Task: estimate the HSE06 result for a Sc dopant on an Al site adjacent to a B dopant on an Al site in 2H-aluminum nitride (charge +1, spin 1/2, about Cs symmetry, nucleus: B with 3 N at 1.48 to 1.53 Å, part of the defect, 2.77 Å from the atom with the most spin) (remark: in a test radical the isotropic part was over 25% off the all-electron value).
Answer: principal ¹¹B hyperfine coupling constant of smallest magnitude -0.47 MHz, principal ¹¹B hyperfine coupling constant with the second-largest absolute value -0.58 MHz, ¹¹B principal hyperfine component Azz (largest in magnitude) 1.52 MHz and core contribution to A_iso(¹¹B) 0.83 MHz

Task: estimate the HSE06 result for a Si dopant on a B site in hexagonal boron nitride (at the measured lattice, charge 0, spin 1/2, about C3v symmetry, nucleus: B with 3 N at 1.44 to 1.45 Å, 4.4 Å from the atom with the most spin, mean of 3 alike) (remark: in a test radical the isotropic part was over 25% off the all-electron value).
Answer: principal ¹¹B hyperfine coupling constant of smallest magnitude 0.08 MHz, principal ¹¹B hyperfine coupling constant with the second-largest absolute value -0.23 MHz, ¹¹B principal hyperfine component Azz (largest in magnitude) 0.59 MHz and core contribution to A_iso(¹¹B) -0.14 MHz